r2SCAN+rVV10 predicts that cubic Ir (111)/palmierite-type Sr3V2O8 (0001) (remark: this method failed a lab check: work of separation) has an interface separation energy of 0.81 J/m².
r2SCAN+rVV10 gives Fm-3m Rh2P(110) on Pm-3m YMg(110) an interface separation energy of 3.74 J/m², a shortest distance across the interface of 2.77 Å and a contact potential across the interface of 1.13 eV.